Calculated properties

| crystal | theory | Re εr at 633 nm wavelength | absorptive part ε2 of the complex permittivity for 633 nm light |
|---|---|---|---|
| Heusler MnCo2Sb | DFT-r2SCAN | 19 | 6.4 |